First-principles data

compound & space group & method & result \\
\hline
MgCuSi & C2/m & r²SCAN & average Bader volume of Mg 6.0 Å^3; average Bader volume of Cu 18.4 Å^3; average Bader volume of Si 21.5 Å^3 \\
Fr2LiPd3F12 & R-3m & r²SCAN & average Bader volume of Fr 41.7 Å^3; average Bader volume of Li 3.0 Å^3; average Bader volume of Pd 12.2 Å^3; average Bader volume of F 14.5 Å^3 \\
L21 TbAu2In & - & r²SCAN & average Bader volume of Tb 15.9 Å^3; average Bader volume of Au 24.5 Å^3; average Bader volume of In 19.2 Å^3 \\
tetragonal Ge2HoPd2 & I4/mmm & r²SCAN & average Bader volume of Ho 16.8 Å^3; average Bader volume of Pd 18.8 Å^3; average Bader volume of Ge 17.7 Å^3 \\
HfVRh6 & P4/mmm & r²SCAN & average Bader volume of Hf 11.5 Å^3; average Bader volume of V 9.3 Å^3; average Bader volume of Rh 15.5 Å^3 \\
Y$_5$S$_7$ & C2/m & r²SCAN & average Bader volume of Y 14.7 Å^3; average Bader volume of S 28.8 Å^3 \\
Ho$_2$ZnS$_4$ & Pnma & r²SCAN & average Bader volume of Ho 15.4 Å^3; average Bader volume of Zn 13.3 Å^3; average Bader volume of S 30.3 Å^3 \\
Ti$_6$AuZn$_5$ & Cmmm & r²SCAN & average Bader volume of Ti 12.0 Å^3; average Bader volume of Au 24.6 Å^3; average Bader volume of Zn 18.1 Å^3 \\
Ba3Sr2Ca2In4 & P-3m1 & r²SCAN & average Bader volume of Ba 34.3 Å^3; average Bader volume of Sr 27.4 Å^3; average Bader volume of Ca 18.7 Å^3; average Bader volume of In 62.2 Å^3 \\
Hf$_6$Ru$_5$Ir & Immm & r²SCAN & average Bader volume of Hf 12.7 Å^3; average Bader volume of Ru 20.7 Å^3; average Bader volume of Ir 23.2 Å^3 \\
Ti3TlC & Pm-3m & r²SCAN & average Bader volume of Ti 11.0 Å^3; average Bader volume of Tl 29.3 Å^3; average Bader volume of C 14.2 Å^3 \\
Mg$_2$AgAu$_4$In & R-3m & r²SCAN & average Bader volume of Mg 5.8 Å^3; average Bader volume of Ag 16.9 Å^3; average Bader volume of Au 24.7 Å^3; average Bader volume of In 16.8 Å^3 \\
KBiHgS$_3$ & P2$_1$/m & r2SCAN+rVV10 & average Bader volume of K 21.0 Å^3; average Bader volume of Bi 23.1 Å^3; average Bader volume of Hg 23.3 Å^3; average Bader volume of S 31.5 Å^3 \\
Y4Ir2In5 & P2/m & r²SCAN & average Bader volume of Y 16.2 Å^3; average Bader volume of Ir 26.4 Å^3; average Bader volume of In 29.9 Å^3 \\
Ba$_3$UO$_6$ & P2$_1$/c & r²SCAN & average Bader volume of Ba 24.7 Å^3; average Bader volume of U 14.2 Å^3; average Bader volume of O 16.2 Å^3 \\
P$_4$N$_3$Cl$_{11}$ & R3 & r2SCAN+rVV10 & average Bader volume of P 5.1 Å^3; average Bader volume of N 18.5 Å^3; average Bader volume of Cl 31.5 Å^3 \\